Computed values

tetragonal CsMnAs [P4/nmm] by r2SCAN -> Neel temperature 322 K, maximum magnon velocity v_max 31 km s⁻¹
tetragonal MgCo2IrC [P4/mmm], 193Ir Mössbauer parameters by r2SCAN -> Ir quadrupole splitting -3.43 mm/s, Vzz(Ir) -22.3 ×10²¹ V/m², ηQ(Ir) 0.00
Mo3Te4(10-11) [R-3] on top of NbAs(001) [I41md] by r2SCAN+rVV10 (remark: the work of separation and contact potential missed their lab checks) -> work per unit area to separate the interface into two free surfaces 0.71 J/m^2, ΔΦ (Mo3Te4 relative to NbAs) 0.53 eV
NiAs-type TiSb by r2SCAN -> rms vibrational amplitude of titanium along a single axis at T = 0 K 0.045 angstrom, rms vibrational amplitude of antimony along a single axis at T = 0 K 0.036 angstrom
rhombohedral TlBiS2 [R-3m], thallium-on-bismuth antisite defect (Tl_Bi) by DD-RSH-CAM (remark: further charges may be stable) -> trap level Et − Ev (0/2-) 0.35 eV, trap depth Ec − Et (0/2-) 0.32 eV
M-type LuTaO4 [C2/c], interstitial O by r2SCAN with HSE06 band edges (remark: further charges may be stable) -> zero-phonon line (ZPL) for hole capture at q = -1 2.88 eV, structural relaxation energy after a defect of charge -1 captures a hole 1.94 eV, mean phonon energy of the q → q + 1 hole-capture transition with q = -1 29 meV, Huang–Rhys factor (lower bound) for hole capture in the -1 charge state 65.9, classical hole capture barrier from the configuration coordinate diagram (initial charge -1) 0.11 eV, luminescence peak if a centre of charge -1 captures a hole radiatively 0.93 eV
orthorhombic GaAl4P5 [Imm2], native aluminum interstitial (Al_i) by r2SCAN with HSE06 band edges (remark: further charges may be stable) -> trap level Et − Ev (3+/+) 0.85 eV, trap depth Ec − Et (3+/+) 1.43 eV
RuIr2 [I4/mmm], 193Ir Mössbauer spectrum by r2SCAN -> Ir quadrupole splitting 0.30 mm/s, Vzz(Ir) 1.95 ×10²¹ V/m², ηQ(Ir) 0.00
Ba1.5Sr1.5GeO [Pnma], substitutionally disordered alloy by HSE06 -> theoretical bandgap 0.60 eV
orthorhombic Nb4Au [Fmmm], 197Au Mössbauer parameters by r2SCAN -> Au quadrupole splitting -1.92 mm/s, Vzz(Au) -16.3 ×10²¹ V/m², ηQ(Au) 0.84
hexagonal BaHfAu2Ga2 [P-6m2] by r2SCAN -> absolute value of the nuclear quadrupole coupling constant of hafnium 449 MHz, highest-frequency Hf NQR line 96.2 MHz, Vzz(Au) 35.0 ×10²¹ V/m², ηQ(Au) 0.00, absolute value of the nuclear quadrupole coupling constant of gold 463 MHz, highest-frequency Au NQR line 232 MHz
rhombohedral AuSn4As3 [R3m], 197Au Mössbauer parameters by r2SCAN+rVV10 -> Au quadrupole splitting -2.58 mm/s, Vzz(Au) -24.3 ×10²¹ V/m², ηQ(Au) 0.00